Simulation summary

| Crystal | Symmetry | System | Theory | ΔE_sub [eV] |
|---|---|---|---|---|
| LiSb3O8 | P2_1/c | Mg dopant on a Li site, 1-in-4 replacement | PBEsol | -1.6 |